DFT results

ZrNi2Si2 in I4/mmm; r2SCAN+rVV10; mismatch between the filled Ni d states and palladium's: 0.36 eV
monoclinic Ni9Zn7B4 in Pm; r²SCAN; mismatch between the filled Ni d states and palladium's: 0.23 eV